With r2SCAN, we obtain for Nb2PbC (P63/mmc, hexagonal) a DOS near EF (about ±0.2 eV) of 0.429 states/eV per atom. Calculations on Rb4CuAu3O8 (Cm, monoclinic) (P = 1 GPa) with PBEsol yield an electron effective mass of 2.26 m_0. Calculations on K2CdSnCl6 (R3) (on the lattice of K2CdSnBr6) with DD-RSH-CAM yield a theoretical direct band gap of 4.878 eV. With SevenNet-l3i5 (machine-learned potential), we obtain for Ba2CdO3 (I4/mmm) (on the lattice of Sr2CdO3) a bulk elastic modulus of 133 GPa. With SevenNet-0 (machine-learned potential), we obtain for La3Zn2Cd4 (C2/m, monoclinic) (remark: without LO-TO splitting) a highest-frequency Γ mode without LO–TO splitting of 120 cm⁻¹. With HSE06, we obtain for Ti2CoNiSi2 (R3m, rhombohedral) ((0001) biaxial strain, ε∥ = +3%, ε⊥ = 0) a theoretical bandgap of 0.0 eV. Calculations on MoO2 (Pa-3, cubic) with r²SCAN-L yield a DOS near EF (about ±0.4 eV) of 0.263 states/eV per atom, a spin polarisation near the Fermi level of 89.20 % and a max. atomic spin moment ms of 1.884 Bohr magnetons. Calculations on Ti2WGa2 (P4/mbm) with PET-OMat-S (machine-learned potential) yield a lowest optical phonon frequency at Γ (imaginary shown as negative) of 80.64 cm⁻¹.